Calculated properties

Mn₂BiYO₆ (space group Pmc2₁, No. 26)
functional: r²SCAN
E_f: -2.3 eV/atom

TiF₃ (titanium trifluoride) (space group Pm, No. 6)
functional: r2SCAN+U
E_f: -3.5 eV/atom
measured: TiF3 (R-3c): formation enthalpy = -1436.2 kJ/mol (298 K)

Be₁₄Ni₉W₆ (space group Fm3̄m, No. 225), nonmagnetic calculation
functional: r²SCAN
E_f: -0.2 eV/atom

MnPb₂F₆ (space group C2/m, No. 12)
functional: r2SCAN+U
E_f: -2.7 eV/atom

ZrCu₂Br₆ (space group P3̄, No. 147)
functional: optB86b-vdW
E_f: -0.9 eV/atom

Os₈Zr₉Cl₂ (space group P4̄m2, No. 115)
functional: PBE
E_f: -0.7 eV/atom

Ag₃Cs₃Sb₂ (space group R3̄m, No. 166)
functional: r2SCAN+rVV10
E_f: -0.4 eV/atom

Sr3LaMnCrO8 (space group Amm2)
functional: r2SCAN+U
E_f: -3.0 eV/atom

Li2HgBr4 (space group I-4)
functional: HSEsol
E_f: -1.2 eV/atom

PbCo₂H₃P₃O₉ (space group R3m, No. 160)
functional: r2SCAN+U
E_f: -1.7 eV/atom

CuAuS (space group Fddd)
functional: r²SCAN
E_f: -0.1 eV/atom

TiCa₂O₄ (space group P2₁, No. 4)
functional: r²SCAN
E_f: -3.3 eV/atom

AuNaS₂ (space group P4/mbm, No. 127)
functional: r²SCAN
E_f: -0.6 eV/atom

Mn₅Ge₃O₁₂ (space group R3, No. 146)
functional: r2SCAN+rVV10
E_f: -2.0 eV/atom

N₂H₈Br₄ (space group P222₁, No. 17)
functional: r2SCAN+rVV10
E_f: -0.5 eV/atom

Pr₃CBr₅ (space group P1̄, No. 2)
functional: r2SCAN+rVV10
E_f: -1.8 eV/atom

Th₅Gd₂O₁₃ (space group P1, No. 1)
functional: r²SCAN
E_f: -4.0 eV/atom

CrHfB₂O₆ (space group P1̄, No. 2)
functional: PBE
E_f: -2.5 eV/atom

YbRbBr₃ (space group P4/mbm, No. 127)
functional: r2SCAN+rVV10
E_f: -2.1 eV/atom

Ba3CeAcO6 (space group P3m1)
functional: r²SCAN
E_f: -3.1 eV/atom

CrMgRb₂Cl₆ (space group I4/mmm, No. 139)
functional: r2SCAN+U+rVV10
E_f: -2.0 eV/atom

CuLu₂PS₂ (space group C2/m, No. 12)
functional: r²SCAN
E_f: -1.7 eV/atom

Ti₃Ag₂Rb₄F₂₀ (space group I4̄m2, No. 119)
functional: r2SCAN+U
E_f: -3.0 eV/atom

Ir₂Mn₃Hf₅ (space group R3̄m, No. 166)
functional: r²SCAN
E_f: -0.5 eV/atom